compound & space group & method & volume per atom [Å^3/atom] \\
\hline
In6Ga2NAs7 & P1 & PET-OMat-S (machine-learned potential) & 24 \\
silicon monotelluride & P-3m1, #164 & r2SCAN+rVV10 & 26 \\
Ti2VCN2 & I4/mmm, #139 & DFT (PBEsol) & 9 \\
MgYSc & P4/nmm, #129 & DFT (PBEsol) & 26 \\
BeAg2SnS4 & I-4 & BEEF-vdW & 22 \\
Co4Cu & I4/m & r2SCAN meta-GGA & 11 \\
ZrV2Mn & Immm, #71 & HSE06 hybrid DFT & 15 \\
Sr4Cu4ScAl3N4 & I4mm, #107 & r2SCAN meta-GGA & 18 \\
Cs2CaZn2Se3S & Cm, #8 & PET-OMAD-S+D3(BJ) (machine-learned potential) & 26 \\
Ba3SrO8 & Immm, #71 & r2SCAN+D3(BJ) & 16 \\
ScTe2 & C2/m, #12 & DFT (PBEsol) & 26 \\
SrNiSn2Pb & Imm2, #44 & DFT (PBEsol) & 25 \\